Simulation summary

| compound | symmetry | case | theory | remark | result | observed |
|---|---|---|---|---|---|---|
| Au$_{2}$P$_{3}$ | No. 12 | silver substituting for gold (AgAu) (2-fold site), 1 out of 12 | WC | - | calculated E$_{gap}$ (HOMO-LUMO) 0.000 eV | - |
| Sc2InN3 | P-3m1 | (10-10) surface, 11.1 Å film | RPBE | - | ionisation energy 3.28 eV | - |
| alpha-titanium(III) chloride | No. 148 | - | DFT (PBE) | - | DOS within ~0.2 eV of E$_{F}$ 0.670 states/eV per atom; spin polarisation near the Fermi level 99.99 %; maximum local spin moment 0.922 μB | - |
| AgCuNiSn | F-43m | - | DFT (PBEsol) | - | B$_{0}$ 140 GPa | - |
| SbScSe$_{2}$Te | No. 160 | sheet, 3-layer | PBE+D3(BJ) | doubtful | WF 3.72 eV | - |
| Cd$_{4}$SSe$_{2}$Te | No. 6 | - | PET-OMat-S (machine-learned potential) | - | isotropic shear modulus μ (Hill approximation) 15.41 GPa; VRH Young's modulus 41.35 GPa; maximum zone-centre phonon frequency ω$_{max}$ of the modelled cell 244.0 1/cm; mixing enthalpy with respect to Pmm2 Cd$_{4}$Se$_{3}$Te and Pmm2 Cd$_{4}$S$_{3}$Te 2.557 meV per atom; Poisson's ratio (Voigt–Reuss–Hill average) 0.341; polycrystalline longitudinal sound velocity 3.496 km/s | - |
| MgZn7O8 | Pm | Cu substituting for Zn (site 7 of 7), 14.3% Cu | DFT (PBE) | - | net spin magnetisation per cell 1 μB; maximum local spin moment 0.581 μB | - |
| Sr3CdIrO6 | R-3c | Fe substituting for Ir, 1 in 4 | DFT-LDA | - | maximum local spin moment 1.621 μB | - |
| 3C-carborundum | - | - | DFT (PBE) | - | mean high-frequency relative permittivity 7.004; n$_{∞}$ (orientational average) 2.646; signed birefringence (n$_{ε}$ − n$_{ω}$) 0.000 | electronic permittivity = 6.52 (3C), refractive index = 2.6 (zincblende); SiC (phase not stated): size of the birefringence = 0.043 (visible) |
| SnSiGe2 | R3m | (11-20) surface, 8.2 Å film, hydrogen-capped | DFT (PBEsol) | - | ionisation energy 4.52 eV | - |
| F$_{2}$LuSe$_{2}$Y(11$\bar{2}$0) surface | No. 166 | 6.1 Å thick layer | r2SCAN+SOC | doubtful: it includes the strain energy of another functional's geometry | surface energy per unit area 0.87 J/m^2 | - |
| Cu$_{2}$FN | No. 115 | oxygen substituting for fluorine (OF), x_O = 25% | DFT-LDA | - | DOS within ~0.4 eV of E$_{F}$ 0.369 states/eV per atom | - |
| CuW(100) surface | No. 129 | 4.8 Å thick layer | DFT (PBEsol) | - | avg. NN distance r$_{NN}$ 2.476 Å; film thickness (nucleus to nucleus) 3.236 Å; separation of the closest pair of atoms 2.403 Å | - |
| In6Se5S | Cm | sheet, 1 layer | PBE+D3(BJ) | doubtful | CBM depth below vacuum 4.32 eV | - |
| MoWN2 | P-6m2 | (11-20) surface, 8.5 Å film | r2SCAN meta-GGA | - | DOS within ~0.2 eV of E$_{F}$ 0.415 states/eV per atom | - |
| HfZrN2 | C2/m | - | DFT (PBE) | - | ΔE$_{f}$ -1.66 eV/atom | - |
| CaMg2 | P63/mmc | (10-10) surface, 10.8 Å film | r2SCAN meta-GGA | doubtful | DOS within ~0.2 eV of E$_{F}$ 0.796 states/eV per atom | - |
| Mo$_{2}$SSe$_{3}$ | No. 156 | iron substituting for molybdenum (FeMo) (next to 6 Se), 1 out of 8 | DFT-LDA | doubtful | net spin magnetisation per cell 2 μB | - |
| hafnium orthosilicate (HfSiO$_{4}$) | No. 65 | - | DFT (PBE) | - | cell parameter a 6.388 Å; b lattice parameter 6.580 Å; lattice constant c 2.974 Å; density ρ 7.188 g/cm^3; avg. NN distance r$_{NN}$ 1.863 Å; average distance between Hf and its 6 nearest neighbours 2.074 Å | HfSiO4 (tetragonal, I41/amd): density = 7 g/cm³ (298 K) |
| MgY$_{2}$ | No. 155 | neutral magnesium-on-yttrium antisite (MgY) (next to 6 Mg and 6 Y), yttrium-rich, 24 atoms/cell | PET-OMat-S (machine-learned potential) | - | formation energy 0.05 eV | - |
| 2H-lead diiodide | - | sheet, 2-layer | CHGNet 0.3.0+D3(BJ) (machine-learned potential) | - | energy of cleavage 0.19 J/m^2 | - |
| AsBi$_{3}$Fe$_{4}$V$_{4}$ | No. 215 | - | DFT (PBEsol) | - | volume 15.9 Å3/atom | - |
| Si$_{4}$TiZr(110) surface | No. 22 | 6.4 Å thick layer | DFT (PBE) | - | WF 3.96 eV | - |
| B$_{4}$BrClLa$_{2}$O$_{8}$ | No. 1 | - | HSE06@PBE | - | calculated E$_{gap}$ 6.63 eV | - |
| Sb4Se3Te3 | C2/m | - | DFT (PBE) | - | calculated E$_{g}$^dir 0.209 eV | - |
| GePd$_{4}$Pt$_{2}$Si$_{2}$ | No. 38 | iron substituting for platinum (FePt) (4-fold site), 1 out of 8 | DFT (PBE) | - | DOS within ~0.4 eV of E$_{F}$ 0.290 states/eV per atom; spin polarisation near the Fermi level -20.81 %; net spin magnetisation per cell 2.046 μB; maximum local spin moment 1.911 μB | - |
| GaHg$_{7}$Sr$_{8}$ | No. 139 | near configuration | DFT (PBE) | - | DOS within ~0.4 eV of E$_{F}$ 0.681 states/eV per atom; pair interaction energy E$_{int}$ (negative values indicate attraction) -0.001 eV | - |
| Ca$_{2}$Ge$_{2}$Sn | No. 127 | antimony substituting for germanium (SbGe), x_Sb = 12.5% | r2SCAN meta-GGA | - | cell parameter a 7.529 Å; lattice constant c 4.457 Å; avg. dopant–NN distance 2.656 Å; change in cell volume per atom 2.962 % | - |
| Bi$_{3}$SbTe$_{6}$ | No. 8 | - | r2SCAN+D3(BJ)-ATM | doubtful: it includes the strain energy of another functional's geometry | ΔE$_{f}$ -0.22 eV/atom | - |
| Cd$_{3}$Mg | - | (111) film, around 10 angstroms thick, outermost cadmium swapped out for indium | DFT (PBEsol) | doubtful | DOS within ~0.2 eV of E$_{F}$ 0.358 states/eV per atom | - |
| In2TeSe | - | sheet | MACE-MPA-0 (machine-learned potential) | - | ΔE$_{f}$ -0.44 eV/atom | - |
| AsNbO$_{10}$Sb$_{2}$ | No. 38 | - | DFT (PBEsol) | - | calculated E$_{gap}$ 1.20 eV | - |